Computed values

formula	case	functional	remark	¹⁷O quadrupolar coupling constant C_Q [MHz]	η (EFG)
low-density a-InGaZnO4 model with ρ = 4.75 g·cm⁻³	O atom (neighbours Ga at 1.92 Å (which has 5 O), In at 2.08 Å (4 O), In at 2.10 Å (4 O); 2.61 Å from the defect) at interstitial H (charge -1; as H on metal; nearest metals Zn at 1.6 Å, In at 2.1 Å, Zn at 2.1 Å, Ga at 3.0 Å and In at 3.2 Å)	DFT (r2SCAN)	such values missed their lab check; a learned potential made the glass; usually not the lowest form at this charge	5.12	0.12